* rhombohedral Ca₂N (dicalcium nitride) in R3̄m, No. 166, (112̄0) surface, d_slab = 3.6 Å: GGA-PBEsol computed band gap Eg 0.00 eV
* umangite (Cu₃Se₂): RPBE (remark: doubtful: the average over energy may be far from the value at the Fermi level itself, and can even change the other way) average DOS within approximately ±0.4 eV of the Fermi level 0.556 states/eV per atom